First-principles data

One impact of a neutral 25 eV H atom on single free layer of graphene (normal incidence, impact parameters 1.10 Å and 1.11 Å to two topmost C atoms, T = 0 K, at maximum force on the projectile) was studied in r2SCAN+rVV10 on r2SCAN geometries (remark: not checked against measurements; one trajectory, not a mean), where its potential energy (relative to the slab at rest and the projectile far away) equals 2.98 eV.

A Ge atom (bonded to 3 Si at 2.39 to 2.47 Å; 2.1 Å from the defect's centre; 7.4 Å into the Si0.75Ge0.25 from the interface) at a Ge vacancy (charge -1; spin moment 1 μB; 6.3 Å into the Si0.75Ge0.25 from the interface) in a stack of SiO2 on strained Si0.75Ge0.25(001) lattice-matched in plane to Si was studied in PBEsol ΔSCF on HSE06 geometries (remark: atoms' shifts narrowly missed their lab check; one small model of the interface; the alloy is an ordered stand-in), where its initial-state part of the Ge 2p shift (relative to the same atom without the defect) equals -0.59 eV and its final-state (screening) part of the Ge 2p shift (relative to the same atom without the defect) equals -0.16 eV.

Within r²SCAN, an isolated 2.85 nm thick (001) slab of TaP in I41md (20-atomic-layer slab with different top and bottom surfaces, top terminated by Ta, at 300 K, in-plane transport along the better-conducting <100> direction, site-projected within atomic spheres) (remark: magnetic here, unlike the bulk, perhaps spuriously; functionals differ widely on its moments) is found to have a share of the ballistic conductance carried by surface states (over 75% of their weight within 5 Å of the surface) of 48 %.

gaseous ZrBr (name: zirconium monobromide) was studied in binary-encounter-Bethe (BEB) theory on G0W0 levels//ωB97X-D3(BJ) (remark: not checked against measurements; a ground state's spin is unsure), where its electron-impact ionization rate coefficient (Maxwellian electrons, kT = 2 eV) equals 1.9e-15 m³/s, its electron-impact ionization rate coefficient (Maxwellian electrons, kT = 3 eV) equals 9.1e-15 m³/s, its electron-impact ionization rate coefficient (Maxwellian electrons, kT = 5 eV) equals 3.7e-14 m³/s and its electron-impact ionization rate coefficient (Maxwellian electrons, kT = 10 eV) equals 1.3e-13 m³/s.